{"formula": "MgIn₁₀Se₁₀S₆", "sg": "#166", "xc": "DD-r²SCANH with spin-orbit coupling", "theoretical energy gap [eV]": 1.10}
{"formula": "Sc2ZnSbBr", "sg": "R-3m", "case": "no spin", "xc": "DFT (r2SCAN)", "V/N [Å3/atom]": 24.6}